Computed values

r²SCAN run on Pb4Zn4Se7Te (P3m1) finished: V/N = 30.3 A^3/atom
r²SCAN run on orthorhombic CHf₄O (Pmm2) finished: electronic DOS in a window of about ±0.4 eV centered on the Fermi energy = 0.405 states/eV per atom, relative energy vs. I41md ordering = 9.933 meV/atom